Computed values

Task: estimate the HSE06 result for the point defect Eu_{La} in LaPS4 in I4_1/acd, tetragonal (Wyckoff position 8b at (0, 0.25, 0.12)).
Answer: (0/-) defect level above the top of the valence band 1.59 eV and (0/-) defect level below the bottom of the conduction band 1.94 eV

Task: estimate the HSE06 result for F on Se's site in KLi2AsSe4 in I-42m.
Answer: (+/0) defect level above the top of the valence band 0.89 eV, (+/0) defect level below the bottom of the conduction band 0.90 eV, (0/-) defect level above the top of the valence band 0.96 eV and (0/-) defect level below the bottom of the conduction band 0.83 eV

Q: What does r2SCAN on a learned potential's paths give for B vacancy diffusion in beta-B2Mo (path: the easiest)?
A: The migration energy is 1.06 eV.

Q: What does r2SCAN with HSE06 band edges give for the point defect Li_{Sr} in AlNbO8Sr4 in P2_1/c, monoclinic (Wyckoff site 4e at 0.21, 0.22, 0.55, growth conditions giving the lowest defect formation energy) (remark: further charges may be stable)?
A: The defect formation energy E^f for a mid-gap Fermi level is 0.68 eV.

Task: estimate the HSE06 result for the In2Se5(11-2) surface in C2/m, monoclinic (Se termination above In, from the bulk band edges).
Answer: ionization potential (IP) 5.80 eV

Q: What does HSE06 give for the point defect V_{Si} in Cu2MgSe4Si in Pmn2_1, orthorhombic (remark: further charges may be stable)?
A: The (2+/+) defect level above the top of the valence band is 0.36 eV, the (2+/+) defect level below the bottom of the conduction band is 1.81 eV, the (+/-) defect level above the top of the valence band is 0.67 eV, the (+/-) defect level below the bottom of the conduction band is 1.51 eV, the (-/2-) defect level above the top of the valence band is 1.18 eV and the (-/2-) defect level below the bottom of the conduction band is 1.00 eV.

Q: What does r2SCAN+U give for the FeHfO6Sb(100) surface in P4_2nm, tetragonal (3 O termination above FeHfSb)?
A: The surface relaxation Δz of the outer O atoms (relative to the slab center, outward positive) is 0.07 Å.

Q: What does r²SCAN give for the La2NiO6Ru(10-1) surface in P2_1/c, monoclinic (2 O termination above O, from the bulk band edges)?
A: The ionization potential (IP) is 4.23 eV.

Q: What does r²SCAN give for the (110) surface of Th6Mg23 in Fm-3m (ending in 2 Th over Th2Mg11)?
A: The work function Φ is 3.59 eV.

Q: What does r2SCAN with HSE06 band edges give for the point defect V_{F} in F8Sc2Sr in C2/m, monoclinic (4i site, fractional coordinates 0.39, 0, 0.22, growth regime where this defect forms most readily)?
A: The defect formation energy E^f for a mid-gap Fermi level is -2.48 eV.

Q: What does r2SCAN+rVV10 with HSE06 band edges give for interstitial H in SrBi2O4 in C2/m?
A: The (+/-) defect level above the top of the valence band is 3.23 eV and the (+/-) defect level below the bottom of the conduction band is 0.50 eV.

Task: estimate the r²SCAN result for a neutral Ca vacancy in CaMg2N2 in P-3m1 (Ca-rich).
Answer: formation energy 5.59 eV